DFT results

[hybrid DFT (HSE06)] monoclinic hafnium oxide (P2_1/c), As substituting for Hf, M_tot = 0 μ_B at q = +1, M_tot = 1 μ_B at q = 0 (remark: one charge is never the lowest (negative U); such barriers missed their lab check, and real ones can be far lower): Marcus capture barrier (electron capture at charge +1) = 0.07 eV
[DFT (r2SCAN)] diamond cubic silicon, interstitial C next to a substitutional S atom, M_tot = 1 μ_B at q = +1, M_tot = 0 μ_B at q = 0 (remark: the same atoms are lower as another defect; one charge would lose its carrier to a band; such barriers missed their lab check, and real ones can be far lower): Marcus capture barrier (electron capture at charge +1) = 1.58 eV, classical capture barrier from the configuration-coordinate curves (hole capture at charge 0) = 0.03 eV, Marcus capture barrier (hole capture at charge 0) = 0.03 eV
[DD-r²SCAN] wurtzite GaN (P63mc), N on Ga's site, net spin 1 μB at charge +3 and 0 μB at charge +2 (remark: such barriers missed their lab check, and real ones can be far lower): Marcus capture barrier (electron capture at charge +3) = 1.99 eV, classical capture barrier from the configuration-coordinate curves (hole capture at charge +2) = 0.00 eV, Marcus capture barrier (hole capture at charge +2) = 0.00 eV